Computed values

Crystal, Case, Theory, Remark, Result
"Sc-N bond cleavage of ScCl2(H2O)-NHSc(OH)2(H2O) by aqueous H2O2 on a path conserving the O-O bond of H2O2, with ScCl2(H2O)-NHSc(OH)2(H2O) a cluster model of ScN", "3 further explicit waters, etchant at 1 mol/L, a path on which the metal first binds the new group", LC-ωPBE-D3(BJ)/SMD//B3LYP-D4, "this method missed its lab check; the change with temperature is unreliable; rough, as its top isn't a saddle; the metal has fewer neighbors than in many solids, so may react far more easily than its film; the metal may hold too few waters; ωB97M-V's barriers on metals are below measured ones; forms with a further bridge, which can be much lower, were left out", log10 of the pseudo-first-order Eyring rate constant per bond in s⁻¹ at 80 °C and 1 mol/L etchant 3.8
H2SO5-driven aqueous oxidation of Si-H in the Si(OSiH3)2(SiH3)-H model cluster of native silicon oxide, "3 further explicit waters, etchant at 1 mol/L, its parts already together, multistep oxidation", PBE0-D3(BJ)/SMD//B3LYP-D4, this method missed its lab check; the change with temperature is unreliable, base-10 logarithm of the per-bond Eyring rate in s⁻¹ at 80 °C and a pre-associated etchant concentration of 1 mol L⁻¹ -3.9; base-10 logarithm of the per-bond Eyring rate in s⁻¹ at 130 °C and a pre-associated etchant concentration of 1 mol L⁻¹ -3.1